DFT results

Formula, Symmetry, Method, Result
GeInSi, No. 109, r²SCAN, mass per unit volume 4.70 g/cm^3; E_hull (compound itself excluded from the hull) 183 meV per atom; cohesive energy 3.47 eV atom⁻¹; N(E_F) 0.25 per eV per atom
Cu5InO4, No. 13, r²SCAN, mean atomic volume 12 A^3/atom
Co2InNi3, No. 99, r²SCAN, highest magnetic moment on any atom 2.06 μB; saturation magnetisation μ_0M_s 0.75 T; absolute spin polarisation at the Fermi level 64 %; magnetic energy difference ΔE = E_other − E_FM (lowest-energy other order) 6 meV per magnetic atom
alpha-MgH2, P42/mnm, r²SCAN, modulus of rigidity 38 GPa; Young's modulus 92 GPa